Simulation summary

Task: estimate the transition-state theory on optB88-vdW//r2SCAN+rVV10 result for bis(ethylbenzene)molybdenum adsorbed on a full inhibitor layer of acetylacetone (enol) (bound by Hacac → C5H7O2* + ½ H2; 2.7 per nm²), less one molecule per cell, on clean W(110) (in-plane cell area 1.48 nm², pressure of the gas 10 Pa) (remark: not checked against measurements; with estimated vibrations).
Answer: log10 of the equilibrium fractional coverage by the intact molecule, ignoring reactions (250 °C) -5.3

Task: estimate the transition-state theory on ωB97M-V//r2SCAN+rVV10 result for bis(diethylamino)silane adsorbed on methylated amorphous SiO$_{2}$ with 2.8 × 10¹⁴ Si-CH$_{3}$/cm² and 1.4 × 10¹⁴ OH/cm² (SiOCH model) (in-plane cell area 1.45 nm², pressure of the gas 10 Pa) (remark: not checked against measurements; one patch of a glass that a learned potential made; the slab may have a lower form).
Answer: log10 of the equilibrium fractional coverage by the intact molecule, ignoring reactions (250 °C) -6.0

Task: estimate the transition-state theory on rev-vdW-DF2//r2SCAN+rVV10 result for bis(ethylcyclopentadienyl)ruthenium adsorbed on a full inhibitor layer of butylamine (bound by BuNH2 → C4H10N* + ½ H2; 6.1 per nm²), less one molecule per cell, on bare Cu(111) (1.48 nm² cell, gas at 10 Pa) (remark: not checked against measurements; with estimated vibrations).
Answer: log10 of the equilibrium fractional coverage by the intact molecule, ignoring reactions (250 °C) -8.7

Task: estimate the transition-state theory on rev-vdW-DF2//r2SCAN+rVV10 result for RuO4 adsorbed on a full inhibitor layer of HCOOH (bound by HCOOH → CHO2* + ½ H2; 7.6 per nm²), less one molecule per cell, on clean Ru(0001) (in-plane cell area 1.57 nm², pressure of the gas 10 Pa) (remark: not checked against measurements; the inhibitors move aside, over an unknown barrier; with estimated vibrations).
Answer: log10 of the equilibrium fractional coverage by the intact molecule, ignoring reactions (250 °C) 0.0

Q: What does transition-state theory on optB88-vdW//r2SCAN+rVV10 give for tetrakis(dimethylamido)hafnium adsorbed on a full inhibitor layer of butylphosphonic acid (bound by BuPO3H2 → PC4H10O3* + ½ H2; 5.9 per nm²), less one molecule per cell, on clean Mo(110) (in-plane cell area 1.54 nm², pressure of the gas 10 Pa) (remark: not checked against measurements; the reference layer relaxed to a lower form; with estimated vibrations)?
A: The log10 of the equilibrium fractional coverage by the intact molecule, ignoring reactions (250 °C) is -8.2.

Q: What does transition-state theory on ωB97M-V//r2SCAN+rVV10 give for Mo(CO)6 adsorbed on a full inhibitor layer of butanoic acid (bound by nPrCOOH + NH2* → C4H7O2* + NH3; 4.3 per nm²) on a-Si$_{3}$N$_{4}$ with 4.3 NH$_{2}$/nm² and 4.3 NH/nm² (in-plane cell area 1.16 nm², pressure of the gas 10 Pa) (remark: not checked against measurements; one patch of a glass that a learned potential made; the slab has a lower form; with estimated vibrations)?
A: The log10 of the equilibrium fractional coverage by the intact molecule, ignoring reactions (250 °C) is -7.7.

Task: estimate the transition-state theory on ωB97M-V//r2SCAN+rVV10 result for acetic acid adsorbed on amorphous HfO$_{2}$ with 6.7×10¹⁴ OH/cm² (in-plane cell area 1.19 nm², pressure of the gas 10 Pa) (remark: not checked against measurements; one patch of a glass that a learned potential made).
Answer: log10 of the equilibrium fractional coverage by the intact molecule, ignoring reactions (250 °C) -1.1

Task: estimate the transition-state theory on HSE06-D3(BJ)//r2SCAN+rVV10 result for WF6 adsorbed on a full inhibitor layer of bis(dimethylamino)dimethylsilane (bound by SiMe2(NMe2)2 + H* → SiC4H12N* + C2H7N; 1.8 per nm²) on amorphous Al$_{2}$O$_{3}$ with 7.2×10¹⁴ OH/cm² (in-plane cell area 1.11 nm², pressure of the gas 10 Pa) (remark: not checked against measurements; one patch of a glass that a learned potential made; the slab has a lower form; with estimated vibrations).
Answer: log10 of the equilibrium fractional coverage by the intact molecule, ignoring reactions (400 °C) -9.5

Task: estimate the transition-state theory on rev-vdW-DF2//r2SCAN+rVV10 result for MoOCl4 adsorbed on a full inhibitor layer of ethanol (bound by EtOH → C2H5O* + ½ H2; 6.7 per nm²) on bare TiN(100) slab (in-plane cell area 1.78 nm², pressure of the gas 10 Pa) (remark: not checked against measurements; each molecule is taken to wait as the bound ion; the adsorbed precursor is ionized, so this holds only at about one per cell; with estimated vibrations).
Answer: log10 of the equilibrium fractional coverage by the intact molecule, ignoring reactions (400 °C) -3.0